Relaxed structures from a DFT study of Si on P's site at the Ga core of the 90° Shockley partial in GaP (F-43m)

They can include metastable forms and reference structures, such as a clean host or a free molecule. Learned potentials proposed many of the starting structures, and made any amorphous part.

The defect in the dipole's cell (Ga288P287Si, net moment 1 μB), relaxed in r2SCAN:
576
Lattice="18.8726 -18.9398 0.0166 21.1277 18.9398 -0.0294 0 0 15.4207" pbc="T T T"
P 19.651 -16.174 0.016
Ga 21.85 -15.365 0.023
P 15.075 -13.023 0.011
P 21.75 -13.005 0.015
Ga 17.304 -12.226 0.013
Ga 23.938 -12.167 0.008
P 10.561 -9.87 0.02
P 17.279 -9.861 0.008
P 23.921 -9.821 0.005
Ga 19.508 -9.069 0.009
P 19.549 -6.706 0.005
P 26.163 -6.696 0.005
Ga 21.777 -5.906 0.005
Ga 28.384 -5.946 0.022
Ga 8.315 -5.841 0.018
P 28.446 -3.583 0.02
P 8.302 -3.455 0.023
P 21.902 -3.543 0.003
Ga 3.686 -2.754 0.02
Ga 24.136 -2.746 0.005
P 17.792 -0.415 -0.003
Ga 1.077 0.403 0.021
Ga 20.038 0.4 -0.004
P 34.082 2.706 -0.006
P 20.314 2.756 -0.005
P 7.317 2.88 0.005
Ga 22.564 3.562 0
Ga 36.306 3.554 -0.015
P 16.026 5.898 -0.003
P 22.677 5.925 -0.001
P 29.427 5.86 0.024
Ga 18.244 6.692 -0.005
Ga 24.923 6.708 0.006
Ga 31.675 6.676 -0.003
P 11.671 9.065 -0.008
P 18.285 9.052 -0.003
P 24.966 9.08 0
Ga 13.886 9.808 0.014
Ga 20.499 9.857 -0.007
Ga 27.207 9.878 0.01
P 13.866 12.147 0.046
P 20.473 12.222 -0.013
P 27.205 12.259 -0.004
Ga 16.059 12.942 -0.018
Ga 22.691 13.019 -0.012
P 22.593 15.382 -0.021
P 3.339 -0.396 0.085
Ga 7.629 0.563 0.11
Ga 29.415 3.47 0.075
Ga 30.674 -2.899 0.195
P 31.287 -0.606 0.675
P 33.337 -0.611 1.617
P 14.401 -0.378 1.849
Ga 10.509 0.654 1.771
P 16.328 -16.176 1.932
Ga 18.543 -15.371 1.942
P 18.43 -13.014 1.939
P 25.033 -12.94 1.931
Ga 13.913 -12.267 1.94
Ga 20.644 -12.217 1.941
P 13.914 -9.882 1.936
P 20.617 -9.858 1.934
P 27.216 -9.829 1.922
Ga 16.157 -9.079 1.938
Ga 22.828 -9.052 1.936
Ga 29.439 -9.116 1.932
P 29.433 -6.786 1.942
P 16.201 -6.706 1.937
P 22.865 -6.696 1.931
P 9.458 -6.648 1.946
Ga 11.727 -5.883 1.904
Ga 18.447 -5.918 1.933
Ga 25.082 -5.911 1.933
P 18.572 -3.553 1.933
P 25.187 -3.554 1.932
P 11.8 -3.516 1.851
Ga 33.77 -2.93 1.909
Ga 14.097 -2.736 1.9
Ga 20.822 -2.749 1.927
P 21.131 -0.395 1.908
P 27.735 -0.441 1.903
Ga 16.676 0.389 1.889
Ga 23.412 0.404 1.882
Ga 37.77 0.406 1.888
P 16.984 2.743 1.91
P 4.077 2.776 1.935
P 23.687 2.759 1.914
P 10.459 2.956 1.914
Ga 32.831 3.426 1.922
Ga 19.219 3.545 1.915
Ga 25.976 3.515 1.931
Ga 12.695 3.634 1.914
Ga 6.224 3.665 1.937
P 32.795 5.831 1.915
P 19.34 5.907 1.921
P 26.049 5.893 1.925
P 12.741 5.97 1.921
Ga 14.961 6.701 1.928
Ga 21.567 6.711 1.923
Ga 8.358 6.78 1.888
P 14.98 9.045 1.942
P 21.613 9.077 1.922
P 28.335 9.058 1.937
Ga 17.185 9.835 1.925
Ga 23.844 9.875 1.923
P 17.155 12.19 1.921
P 23.829 12.245 1.917
Ga 19.353 12.997 1.914
Ga 26.063 13.052 1.922
P 19.25 15.357 1.899
Ga 21.443 16.166 1.902
P 21.129 18.528 1.905
Ga 9.439 -9.045 1.952
Ga 31.643 -6.073 2.013
P 4.869 -3.514 1.95
Ga 27.411 -2.796 1.955
Ga 7.116 -2.681 1.966
Ga 4.484 0.428 1.988
P 30.495 2.66 2.04
Ga 28.307 6.663 1.961
P 31.622 -3.752 2.12
P 6.824 -0.306 2.124
Ga 29.939 0.354 2.327
P 11.261 -0.386 3.704
Ga 34.306 0.373 3.698
Ga 10.727 -2.713 3.794
P 17.729 -0.392 3.849
P 24.415 -0.398 3.836
P 36.615 -0.419 3.752
Ga 1.092 0.404 3.839
Ga 20.014 0.4 3.832
Ga 26.662 0.358 3.848
P 34.047 2.724 3.827
P 13.72 2.766 3.828
P 20.316 2.755 3.837
Ga 15.938 3.544 3.847
Ga 36.295 3.538 3.823
Ga 22.571 3.551 3.84
P 22.682 5.919 3.844
P 9.444 6.067 3.829
Ga 24.929 6.706 3.849
P 18.285 9.049 3.849
P 24.973 9.084 3.847
Ga 20.497 9.854 3.849
P 20.467 12.216 3.842
P 27.222 12.28 3.849
Ga 22.682 13.011 3.841
P 22.575 15.373 3.83
Ga 18.136 16.166 3.817
P 19.653 -16.176 3.868
Ga 21.851 -15.368 3.883
P 15.069 -13.037 3.862
P 21.746 -13.012 3.87
Ga 17.3 -12.237 3.864
Ga 23.94 -12.198 3.876
P 10.56 -9.881 3.874
P 17.281 -9.872 3.86
P 23.91 -9.851 3.865
Ga 12.799 -9.06 3.864
Ga 19.509 -9.075 3.861
Ga 26.116 -9.076 3.856
P 12.828 -6.674 3.856
P 19.554 -6.713 3.855
P 26.126 -6.74 3.861
Ga 28.342 -6.032 3.868
Ga 15.085 -5.889 3.86
Ga 21.778 -5.906 3.857
Ga 8.339 -5.799 3.879
P 28.366 -3.716 3.874
P 34.853 -3.624 3.863
P 15.178 -3.512 3.862
P 21.902 -3.548 3.851
P 8.352 -3.38 3.89
Ga 3.659 -2.764 3.865
Ga 17.462 -2.748 3.852
Ga 24.132 -2.749 3.859
P 3.333 -0.401 3.867
Ga 13.489 0.403 3.857
P 27.07 2.713 3.88
P 7.255 2.917 3.879
Ga 9.418 3.755 3.87
P 29.423 5.845 3.911
P 16.033 5.902 3.855
Ga 18.25 6.691 3.85
Ga 31.674 6.66 3.853
Ga 11.668 6.757 3.851
P 11.667 9.089 3.854
Ga 13.89 9.807 3.879
Ga 27.216 9.889 3.857
P 13.875 12.139 3.914
Ga 16.055 12.961 3.854
Ga 30.523 -2.902 4.032
Ga 29.396 3.448 3.972
Ga 7.723 0.621 4.17
P 30.068 -0.642 4.455
Ga 9.909 0.609 5.302
P 27.819 -0.51 5.678
P 33.486 -0.467 5.696
Ga 37.742 0.392 5.697
P 10.506 2.857 5.718
P 21.141 18.539 5.736
P 16.304 -16.187 5.783
Ga 18.526 -15.386 5.794
P 18.421 -13.025 5.794
P 25.029 -12.959 5.814
Ga 13.944 -12.239 5.793
Ga 20.636 -12.226 5.797
P 13.931 -9.867 5.785
P 20.61 -9.865 5.791
P 27.214 -9.822 5.789
Ga 16.168 -9.072 5.784
Ga 22.819 -9.056 5.79
Ga 29.437 -9.098 5.801
Ga 9.439 -9.05 5.801
P 29.436 -6.764 5.807
P 9.451 -6.652 5.804
P 16.211 -6.705 5.774
P 22.854 -6.703 5.788
Ga 18.453 -5.917 5.778
Ga 25.069 -5.921 5.788
Ga 11.71 -5.847 5.789
P 4.809 -3.56 5.792
P 18.577 -3.555 5.767
P 25.161 -3.574 5.792
P 11.76 -3.451 5.795
Ga 27.367 -2.799 5.774
Ga 33.748 -2.832 5.781
Ga 7.023 -2.708 5.802
Ga 14.08 -2.694 5.81
Ga 20.821 -2.75 5.772
P 21.103 -0.396 5.754
Ga 4.292 0.404 5.842
Ga 16.657 0.397 5.809
Ga 23.348 0.412 5.76
P 17.008 2.749 5.773
P 4.053 2.771 5.802
P 23.663 2.765 5.775
Ga 19.238 3.543 5.769
Ga 25.939 3.544 5.782
Ga 32.905 3.518 5.797
Ga 6.217 3.635 5.825
Ga 12.712 3.598 5.765
P 12.746 5.946 5.765
P 19.348 5.907 5.775
P 26.033 5.913 5.784
P 32.838 5.89 5.778
Ga 14.961 6.699 5.787
Ga 21.574 6.703 5.774
Ga 28.291 6.683 5.814
Ga 8.351 6.784 5.772
P 14.982 9.044 5.803
P 21.611 9.067 5.774
P 28.328 9.069 5.791
Ga 17.19 9.83 5.778
Ga 23.838 9.856 5.775
P 17.163 12.181 5.773
P 23.809 12.222 5.769
Ga 19.355 13.006 5.767
Ga 26.036 13.018 5.772
P 19.249 15.37 5.751
Ga 21.445 16.174 5.757
Ga 31.645 -6.033 5.855
P 31.619 -3.699 5.923
P 6.476 -0.388 5.889
P 14.361 -0.335 5.901
P 30.673 2.673 5.909
Ga 31.313 0.37 6.134
P 9.761 -0.389 7.44
Ga 10.408 -2.688 7.634
Ga 26.713 0.368 7.582
Ga 34.566 0.368 7.579
P 19.637 -16.18 7.727
Ga 21.833 -15.371 7.737
P 15.076 -13.03 7.721
P 21.744 -13.009 7.727
Ga 17.305 -12.231 7.723
Ga 23.933 -12.17 7.726
P 10.557 -9.876 7.731
P 17.28 -9.867 7.715
P 23.918 -9.822 7.719
Ga 12.801 -9.073 7.711
Ga 19.507 -9.072 7.717
Ga 26.129 -9.035 7.712
P 12.846 -6.693 7.692
P 19.546 -6.709 7.711
P 26.159 -6.689 7.716
Ga 8.268 -5.89 7.732
Ga 15.103 -5.915 7.703
Ga 21.77 -5.906 7.712
Ga 28.38 -5.939 7.728
P 15.228 -3.553 7.69
P 28.439 -3.582 7.724
P 34.852 -3.648 7.695
P 8.182 -3.526 7.736
P 21.885 -3.546 7.707
Ga 3.666 -2.758 7.733
Ga 17.496 -2.763 7.699
Ga 24.11 -2.74 7.704
P 17.818 -0.413 7.682
P 24.42 -0.394 7.682
P 36.775 -0.425 7.671
Ga 1.062 0.398 7.735
Ga 20.047 0.403 7.683
P 27.067 2.722 7.697
P 34.081 2.705 7.709
P 7.325 2.784 7.714
P 20.323 2.758 7.701
P 13.808 2.889 7.7
Ga 36.306 3.549 7.698
Ga 16.001 3.609 7.703
Ga 22.568 3.558 7.704
Ga 9.478 3.656 7.66
P 29.42 5.841 7.736
P 16.071 5.949 7.711
P 22.676 5.921 7.707
P 9.452 5.994 7.674
Ga 11.667 6.729 7.691
Ga 18.278 6.722 7.705
Ga 24.919 6.701 7.714
Ga 31.666 6.666 7.706
P 11.669 9.063 7.698
P 18.299 9.073 7.708
P 24.955 9.068 7.709
Ga 13.881 9.819 7.732
Ga 20.509 9.866 7.702
Ga 27.193 9.855 7.719
P 20.473 12.227 7.697
P 27.17 12.227 7.707
Ga 16.059 12.946 7.697
Ga 22.688 13.017 7.698
P 22.58 15.378 7.69
Ga 18.143 16.147 7.688
P 3.31 -0.402 7.8
Ga 7.569 0.397 7.803
Ga 29.384 3.44 7.782
P 13.86 12.162 7.769
Ga 30.66 -2.888 7.906
Ga 13.369 0.59 7.903
P 31.254 -0.596 8.408
Ga 11.163 0.597 9.005
P 33.322 -0.602 9.332
P 11.781 -3.443 9.505
P 16.33 -16.178 9.647
P 25.035 -12.969 9.634
Ga 13.91 -12.275 9.646
P 13.914 -9.892 9.638
P 20.613 -9.859 9.645
P 27.213 -9.832 9.628
Ga 16.157 -9.087 9.643
Ga 22.822 -9.051 9.645
Ga 29.439 -9.122 9.636
P 29.435 -6.792 9.642
P 16.203 -6.716 9.637
P 22.856 -6.696 9.64
Ga 18.446 -5.922 9.639
Ga 25.072 -5.913 9.64
Ga 11.717 -5.835 9.586
P 18.571 -3.558 9.636
P 25.161 -3.557 9.633
Ga 33.756 -2.92 9.628
Ga 27.38 -2.803 9.642
Ga 14.129 -2.712 9.596
Ga 20.814 -2.748 9.634
P 14.634 -0.393 9.626
P 21.09 -0.393 9.629
P 27.654 -0.444 9.574
Ga 16.828 0.392 9.635
Ga 23.338 0.413 9.602
Ga 37.789 0.406 9.614
P 4.067 2.766 9.643
P 10.546 2.842 9.552
P 17.034 2.755 9.628
P 23.671 2.764 9.634
Ga 32.827 3.418 9.632
Ga 25.959 3.527 9.636
Ga 6.229 3.624 9.612
Ga 19.249 3.554 9.634
Ga 12.71 3.679 9.605
P 32.787 5.824 9.626
P 19.357 5.915 9.633
P 26.041 5.901 9.642
P 12.761 6.004 9.632
Ga 14.979 6.72 9.638
Ga 21.578 6.715 9.635
Ga 8.353 6.776 9.588
P 21.616 9.079 9.633
P 28.335 9.057 9.647
Ga 17.194 9.845 9.637
Ga 23.843 9.872 9.635
P 17.161 12.197 9.634
P 23.821 12.239 9.63
Ga 19.359 13.001 9.627
Ga 26.05 13.04 9.637
P 19.256 15.359 9.615
Ga 21.449 16.167 9.621
P 21.147 18.53 9.639
Ga 18.542 -15.373 9.657
P 18.429 -13.016 9.651
Ga 20.642 -12.219 9.653
Ga 9.44 -9.042 9.662
P 9.457 -6.643 9.651
Ga 31.634 -6.049 9.738
P 4.839 -3.532 9.665
Ga 7.07 -2.691 9.706
Ga 4.454 0.412 9.714
Ga 28.304 6.661 9.668
P 14.99 9.06 9.653
P 30.476 2.643 9.76
P 31.592 -3.714 9.858
P 6.736 -0.333 9.852
Ga 29.828 0.351 10.034
P 11.327 -0.348 11.203
Ga 34.313 0.379 11.397
P 12.831 -6.674 11.528
Ga 10.777 -2.65 11.488
P 24.369 -0.398 11.546
P 36.617 -0.418 11.466
Ga 13.535 0.378 11.527
Ga 26.589 0.379 11.473
P 34.051 2.728 11.536
P 13.733 2.761 11.516
Ga 15.94 3.542 11.546
Ga 36.299 3.542 11.534
Ga 9.454 3.707 11.469
P 9.455 6.035 11.503
Ga 18.138 16.167 11.529
P 19.658 -16.177 11.584
Ga 21.856 -15.372 11.589
P 15.069 -13.035 11.572
P 21.746 -13.016 11.581
Ga 17.3 -12.235 11.575
Ga 23.941 -12.205 11.568
P 10.559 -9.88 11.583
P 17.279 -9.871 11.57
P 23.906 -9.858 11.569
Ga 12.799 -9.059 11.556
Ga 19.507 -9.075 11.571
Ga 26.113 -9.088 11.561
P 26.117 -6.753 11.566
P 19.549 -6.713 11.566
Ga 28.34 -6.076 11.57
Ga 15.092 -5.903 11.559
Ga 21.772 -5.907 11.567
Ga 8.351 -5.781 11.586
P 28.326 -3.759 11.558
P 34.853 -3.621 11.57
P 15.2 -3.536 11.55
P 21.889 -3.548 11.562
P 8.383 -3.363 11.591
Ga 3.669 -2.762 11.591
Ga 17.479 -2.756 11.562
Ga 24.116 -2.754 11.56
P 3.36 -0.398 11.626
P 17.81 -0.405 11.601
Ga 1.114 0.405 11.58
Ga 20.054 0.404 11.583
P 27.059 2.715 11.587
P 20.324 2.761 11.567
P 7.278 2.896 11.557
Ga 22.571 3.563 11.563
P 29.419 5.849 11.623
P 16.043 5.901 11.561
P 22.685 5.929 11.564
Ga 18.256 6.693 11.558
Ga 24.929 6.717 11.565
Ga 31.672 6.662 11.562
Ga 11.667 6.764 11.55
P 11.666 9.094 11.563
P 18.291 9.051 11.56
P 24.976 9.093 11.562
Ga 13.89 9.807 11.586
Ga 20.502 9.855 11.56
Ga 27.221 9.897 11.567
P 13.878 12.141 11.622
P 20.473 12.217 11.555
P 27.232 12.289 11.559
Ga 16.058 12.962 11.565
Ga 22.687 13.013 11.557
P 22.584 15.375 11.55
Ga 29.391 3.455 11.683
Ga 30.447 -2.919 11.788
Ga 7.772 0.598 11.819
P 29.872 -0.613 12.322
Ga 10.004 0.62 12.86
P 27.81 -0.596 13.236
P 33.444 -0.468 13.37
Ga 37.744 0.397 13.409
P 10.491 2.887 13.375
Ga 12.69 3.609 13.425
Ga 8.367 6.768 13.45
P 16.308 -16.183 13.494
Ga 18.531 -15.382 13.506
P 18.421 -13.021 13.506
P 25.037 -12.947 13.51
Ga 13.946 -12.23 13.5
Ga 20.637 -12.225 13.506
P 13.929 -9.858 13.488
P 20.607 -9.865 13.501
P 27.22 -9.834 13.49
Ga 16.168 -9.071 13.496
Ga 22.818 -9.063 13.496
Ga 29.439 -9.104 13.512
Ga 9.442 -9.042 13.511
P 29.435 -6.77 13.519
P 16.21 -6.706 13.487
P 22.848 -6.71 13.496
P 9.465 -6.645 13.508
Ga 11.733 -5.873 13.47
Ga 18.453 -5.918 13.493
Ga 25.065 -5.943 13.496
P 18.58 -3.557 13.488
P 25.137 -3.593 13.496
P 4.855 -3.537 13.509
P 11.805 -3.505 13.46
Ga 27.352 -2.903 13.475
Ga 20.826 -2.75 13.494
Ga 33.743 -2.833 13.48
Ga 7.093 -2.704 13.526
Ga 14.1 -2.747 13.492
P 14.415 -0.39 13.542
P 21.129 -0.397 13.504
Ga 16.692 0.392 13.516
Ga 23.369 0.418 13.495
P 16.988 2.745 13.488
P 4.077 2.776 13.509
P 23.666 2.771 13.495
Ga 19.224 3.545 13.49
Ga 25.938 3.548 13.492
Ga 32.917 3.529 13.505
Ga 6.233 3.655 13.483
P 19.343 5.908 13.49
P 26.037 5.917 13.498
P 32.841 5.898 13.487
P 12.746 5.953 13.464
Ga 14.96 6.694 13.486
Ga 21.571 6.709 13.49
Ga 28.292 6.694 13.525
P 14.985 9.038 13.508
P 21.614 9.073 13.488
P 28.331 9.078 13.502
Ga 17.191 9.827 13.486
Ga 23.844 9.867 13.489
P 17.167 12.178 13.482
P 23.825 12.235 13.483
Ga 19.358 13.005 13.478
Ga 26.057 13.036 13.485
P 19.254 15.368 13.461
Ga 21.449 16.175 13.471
P 21.14 18.539 13.456
Ga 31.645 -6.043 13.56
P 31.615 -3.705 13.63
P 6.619 -0.365 13.643
Ga 4.378 0.417 13.582
P 30.682 2.693 13.618
Ga 31.298 0.394 13.89
Si 10.644 -0.307 15.056
Ga 26.854 0.383 15.334
Ga 34.543 0.363 15.266
Ga 9.488 3.69 15.331
Ga 12.806 -9.072 15.422
Ga 26.136 -9.045 15.417
P 12.848 -6.698 15.403
Ga 15.103 -5.918 15.419
P 34.853 -3.651 15.391
P 15.223 -3.555 15.412
Ga 17.49 -2.768 15.417
Ga 10.608 -2.678 15.367
P 24.538 -0.4 15.357
P 36.754 -0.426 15.365
Ga 13.178 0.467 15.377
P 27.105 2.734 15.392
P 13.672 2.792 15.388
Ga 15.911 3.54 15.409
P 9.457 6.016 15.38
Ga 11.675 6.731 15.396
Ga 18.141 16.146 15.389
